With r²SCAN, we obtain for tetragonal Ni2MnCr [#119] a magnetic moment of 0.26 μB/atom. Calculations on tetragonal Sn2AgLa5 [#139] with r²SCAN yield a magnetic moment of 0.00 μB/atom. Calculations on LiMnIrH6 [F-43m] with r²SCAN yield a magnetic moment of 0.00 μB/atom. Calculations on trigonal AlLi2K3F9 [#164] with r²SCAN yield a magnetic moment of 0.07 μB/atom. With r2SCAN+rVV10, we obtain for orthorhombic OsRb2Br2Cl4 [#69] a magnetic moment of 0.00 μB/atom. Calculations on monoclinic Co3YBa4O12 [#8] with r2SCAN+U yield a magnetic moment of 0.20 μB/atom. Calculations on ScCo3As2 [C2/m] with r²SCAN yield a magnetic moment of 0.04 μB/atom. Calculations on orthorhombic PbMn3P3O12 [#74] with r2SCAN+U yield a magnetic moment of 0.00 μB/atom.